First-principles data

P_Si substitutional defect at the Si(111)-SiO2 interface, abrupt-interface model, 2D concentration of 0.65×10¹⁴ atoms per cm² / r²SCAN (remark: an idealized interface; this method failed its lab check) / segregation energy (from the interior of Si): -0.34 eV
film of TiO(20-1) on MgSiAs2(001) / r2SCAN+rVV10 (remark: this method failed a lab check: work of separation) / work of separation: 1.84 J/m²
Pca21 HfO2(210) on R-3c NaNO3(10-11) / r2SCAN+rVV10 with HSE06 band edges / valence offset (film less substrate): 0.74 eV / conduction offset (film less substrate): 1.65 eV
InGaP2(100) [zincblende (110)]/AlGa3N4(010) [wurtzite (11-20)] / r2SCAN+rVV10 with HSE06 band edges / valence offset (film less substrate): 1.38 eV / conduction offset (film less substrate): -0.57 eV
Rh(001) in contact with WO3(010) / r2SCAN+rVV10 with HSE06 band edges / electron barrier: 0.05 eV
CoPt(100) deposited on KYS2(10-11) / r2SCAN+rVV10 with HSE06 band edges (remark: this method failed a lab check: a barrier's change between two metals on one substrate) / electron barrier: 1.51 eV / hole barrier: 1.74 eV
AgGaTe2(103)/CuInTe2(103), lattice match 2 / r2SCAN+rVV10 (remark: not checked against measurements) / valence offset (film less substrate): -0.28 eV / conduction offset (film less substrate): 0.05 eV
Ti3Sb on a SiGe(001) substrate / r²SCAN / interface energy: 0.18 J/m²
film of rhombohedral MoS2(0001) on YScO3(110) / r2SCAN+rVV10 / work of separation: 0.40 J/m² / shortest distance across: 3.01 Å / interface dipole: 0.37 eV
film of Ni2Ge(001) on ZnO(11-20) / r2SCAN+rVV10 (remark: this method failed a lab check: work of separation) / work of separation: 1.68 J/m²
amorphous HfO2 with a crystalline IrNb metal gate, with 2 O/nm² at the interface / r2SCAN with HSE06 band edges (remark: a learned potential made the glass; doubtful) / hole barrier: 3.631 eV
ScRh3 on a ZnSe(110) substrate / r²SCAN / interface energy: -0.08 J/m²
Cu3TaS4(110)/BP(110) / r2SCAN+rVV10 with HSE06 band edges / valence offset (film less substrate): -0.50 eV / conduction offset (film less substrate): 0.39 eV
Ni(111) in contact with α-cristobalite-type SiO2(001) / r2SCAN+rVV10 with HSE06 band edges / electron barrier: 3.40 eV; vs experiment: Ni on SiO2 (amorphous): Schottky barrier for electrons = 3.65 eV (film)
P63/mmc BaAgP(10-10) on Cmcm BaZnOS(010) / r2SCAN+rVV10 / work of separation: 0.47 J/m² / shortest distance across: 2.59 Å / interface dipole: 0.12 eV
Ni(111) in contact with Li2SiO3(100) / r2SCAN+rVV10 with HSE06 band edges / electron barrier: 3.58 eV
Zn0.375Mg0.625S/Ge on Ge(110) / HSE06 with spin–orbit coupling (remark: this method failed a lab check: barrier for electrons) / electron barrier from the first layer into the second: -0.316 eV
Ta2Ni(110) deposited on cubic CdSe(110) / r2SCAN+rVV10 with HSE06 band edges (remark: this method failed a lab check: a barrier's change between two metals on one substrate) / electron barrier: -0.22 eV / hole barrier: 1.61 eV
monolayer PdSe2 on Cu(111) / r2SCAN+rVV10 with HSE06 band edges (remark: the sheet didn't stay whole; this method failed a lab check: a barrier's change between two contacts, against spectra) / electron barrier: 0.907 eV / hole barrier: 1.338 eV
P-6m2 WC(10-10) on R-3m PtCoO2(0001) / r2SCAN+rVV10 / work of separation: 6.38 J/m² / shortest distance across: 1.98 Å / contact potential: 0.21 eV
CdZnTe2(100) [zincblende (110)]/Cu3NbSe4(110) / r2SCAN+rVV10 with HSE06 band edges / valence offset (film less substrate): 0.33 eV / conduction offset (film less substrate): -0.28 eV
2D heterostructure PtSe2/WSi2N4 / HSE06 with r2SCAN's spin-orbit shift / calculated lower sheet's gap: 2.730 eV / calculated upper sheet's gap: 1.741 eV
MgRh on an AlN(000-1) substrate / r2SCAN with HSE06 band edges (remark: this method failed its lab check) / electron barrier: 2.71 eV / hole barrier: 2.89 eV
NiAl(110) deposited on MgGeAs2(110) / r2SCAN+rVV10 with HSE06 band edges (remark: this method failed a lab check: a barrier's change between two metals on one substrate) / electron barrier: 0.58 eV / hole barrier: 0.93 eV